LDA run on CuCrTe₂ (space group P4̄m2, no. 115) finished: net spin moment = 0.75 μB per atom
GGA-PBE run on Pb4GeSe3Te2 (space group Cm), on the lattice of Pb4SnSe3Te2 finished: mean NN distance = 2.956 Å, average of the 6 shortest interatomic distances from the Ge site = 3.034 Å
rev-vdW-DF2 run on Ge₂V₂Te₅ (space group P3̄m1, no. 164) finished: spin polarization ratio near the Fermi energy = 95.30 %, maximum spin magnetic moment on a single atom = 2.041 μ_B
GGA-PBE run on AgIn₂ (space group I4/mmm, no. 139), under an applied pressure of 0.5 GPa finished: a = 3.274 Å, lattice constant c = 12.84 Å, mass per unit volume = 8.147 g cm⁻³, mean NN distance = 3.047 Å, shortest center-to-vertex distance in the In coordination polyhedron = 3.047 Å, longest center-to-vertex distance in the In coordination polyhedron = 3.375 Å
r²SCAN run on hexagonal C40 TiSi₂ finished: electronic DOS in a window of about ±0.2 eV centered on the Fermi energy = 0.379 states/eV per atom
r²SCAN run on RhCoAl₂ (space group P4/mmm, no. 123) finished: electronic DOS in a window of about ±0.2 eV centered on the Fermi energy = 0.252 states/eV per atom, mean Fermi velocity ⟨v_F⟩ = 4.992 10⁵ m/s, spin polarization ratio near the Fermi energy = 48.48 %, maximum spin magnetic moment on a single atom = 0.587 μ_B
GGA-PBE run on μ-phase Ta₇Fe₆, in the ferromagnetic phase finished: average volume per atom = 14.7 Å^3/atom
r²SCAN run on Ba₃B₂As₄ (space group P2₁2₁2₁, no. 19), under an applied pressure of 4 GPa finished: effective mass of electrons = 0.58 m₀
MACE-MPA-0 (machine-learned potential) run on MgAl (space group R3̄m, no. 166) finished: average volume per atom = 19.6 Å^3/atom
GGA-PBEsol run on γ-CuBr (space group F4̄3m, no. 216), -1% strain applied along the [111] axis (remark: doubtful) finished: σ (uniaxial, tension positive) = -0.535 GPa
r2SCAN+rVV10 run on SbO (space group Pm3̄m, no. 221) finished: average volume per atom = 16.4 Å^3/atom
GGA-PBE run on In₄GaP₂Sb₃ (space group R3m, no. 160) finished: lowest zone-center optical phonon frequency (negative if imaginary) = 27.50 1/cm
GGA-PBEsol run on MgCdZn₈O₁₀ (space group P3m1, no. 156) finished: lowest zone-center optical phonon frequency (negative if imaginary) = 31.17 1/cm
GGA-PBEsol run on LuRhCo (space group Imma, no. 74), (001)-plane biaxial strain: +1.5% finished: net spin moment = 0.26 μB per atom
GGA-PBE run on cubic BaTiO₃, +3% strain applied along the [001] axis (remark: doubtful) finished: hole effective mass (harmonic mean over directions) = 1.167 m₀
LDA run on Ti2Se3S (space group Cm) finished: average volume per atom = 19.4 Å^3/atom
GGA-PBEsol run on Al2PAs (space group R3m), at 3 GPa finished: lowest zone-center optical phonon frequency (negative if imaginary) = 79.58 1/cm, direction-averaged optical dielectric constant = 8.799, directionally averaged long-wavelength refractive index = 2.966, extraordinary minus ordinary refractive index = 0.002
GGA-PBEsol run on MnHgSeTe (space group P3m1, no. 156) (remark: not the ground state; doubtful) finished: spin polarization ratio near the Fermi energy = -27.20 %
r²SCAN run on NbB₂ (space group P6/mmm, no. 191), using the ZrB₂ cell parameters finished: mean NN distance = 2.069 Å, average of the 12 shortest interatomic distances from the Nb site = 2.549 Å
AM05 run on SiO₂ (space group C2/c, no. 15), biaxially strained by +1.6% in the (010) plane, cell otherwise fixed finished: effective mass of electrons = 0.57 m₀ [experiment: SiO2 (amorphous): electron mass 0.5 m_e (film, tunnelling effective mass, thermally grown thin oxide, Fowler-Nordheim tunnelling)]
GGA-PBEsol run on Ba₂MnVO₆ (space group Pmm2, no. 25) finished: electronic DOS in a window of about ±0.2 eV centered on the Fermi energy = 0.212 states/eV per atom, spin polarization ratio near the Fermi energy = 4.89 %, maximum spin magnetic moment on a single atom = 2.846 μ_B
GGA-PBEsol run on Al₃NPAs (space group P3m1, no. 156) (remark: doubtful: it includes the strain energy of another functional's geometry) finished: ΔH_f = -0.48 eV per atom
GGA-PBEsol run on NaLiTa₂O₆ (space group Fm3̄m, no. 225), under an applied pressure of 2.5 GPa finished: a = 7.848 Å, mass per unit volume = 6.704 g cm⁻³, mean NN distance = 2.125 Å, average of the 12 shortest interatomic distances from the Na site = 2.775 Å
PBE+U run on Cr₃As₂O₈ (space group P2₁/c, no. 14) finished: maximum spin magnetic moment on a single atom = 3.750 μ_B
PET-MAD-S 1.6 (machine-learned potential) run on NbAl₅ (space group P3̄m1, no. 164) (remark: without LO-TO splitting) finished: highest optical phonon frequency at Γ = 376 1/cm
PET-OMAD-S (machine-learned potential) run on Ba2CaHf3O9 (space group Amm2), +1.2% uniaxial strain along [100] finished: average volume per atom = 14.2 Å^3/atom
GGA-PBEsol run on GeSb₂S₄, freestanding sheet, in-plane ε_xx = ε_yy = -1% (remark: doubtful) finished: mean normal membrane stress (tension positive) = -1.590 N/m
MS2 run on Ba₃Ti₂SnO₉ (space group Cmmm, no. 65), under an applied pressure of 10 GPa finished: calculated band-gap energy = 2.81 eV
rVV10 run on ZnSnO₂ (space group P4mm, no. 99) finished: average volume per atom = 17.4 Å^3/atom
PET-MAD-S 1.6 (machine-learned potential) run on Ge₃Si₃N₈ (space group Pm, no. 6), -0.75% strain applied along the [010] axis finished: average volume per atom = 11.3 Å^3/atom
r²SCAN run on CsAuSe (space group Cmcm, no. 63), (001)-plane biaxial strain: +2.25% (remark: without LO-TO splitting) finished: highest optical phonon frequency at Γ = 229 1/cm
GGA-PBEsol run on Sc₃Al₂InN₆ (space group P1̄, no. 2), P1̄-ordered, unlike-pair fraction 36% finished: ΔH_f = -1.37 eV per atom